{"formula": "ottemannite Sn2S3", "sg": "Pnma", "case": "S vacancy diffusion, ion charge: -2, path: the easiest", "xc": "HSE06 on a learned potential's paths", "E_mig [eV]": 0.77}
{"formula": "Al2 O3", "case": "Li diffusing interstitially, corundum, 1+ charge state", "xc": "HSE", "remark": "this method missed its lab check", "activation energy for migration in the (0 0 1) plane [eV]": 2.50}
{"formula": "AlN", "case": "La migration by the interstitial mechanism, wurtzite, charge +3", "xc": "r²SCAN", "remark": "In r2SCAN a form with the displaced host atom further from the guest, or the host further rearranged, lies up to 1.0 eV below the lowest compact form; this method missed its lab check", "activation energy for migration in the (0 0 1) plane [eV]": 1.63}
{"formula": "C1 Ta1", "sg": "Fm-3m", "case": "F diffusing interstitially, rock-salt", "xc": "r²SCAN", "Em (3D) [eV]": 1.25}
{"formula": "C1 Si1", "case": "Au diffusing interstitially, 4H, 1+ charge state", "xc": "RPA+ on HSE06's orbitals", "remark": "r2SCAN's value in the smaller cell, where this and the later corrections are taken, differs from the larger cell's by 0.27 eV; this method missed its lab check", "activation energy for migration in the (0 0 1) plane [eV]": 0.80}
{"formula": "C49-TiSi2", "case": "Si vacancy diffusion, path: the easiest", "xc": "r2SCAN on a learned potential's paths", "E_mig [eV]": 0.26}
{"formula": "K1 P1 Zn1", "sg": "P63/mmc", "case": "P diffusing interstitially, path: the easiest", "xc": "r2SCAN on a learned potential's paths", "E_mig [eV]": 1.21}
{"formula": "Hf1 O8 Zr3", "sg": "P1", "case": "O vacancy diffusion, ion charge: -2, path: the easiest", "xc": "r2SCAN on a learned potential's paths", "E_mig [eV]": 0.59}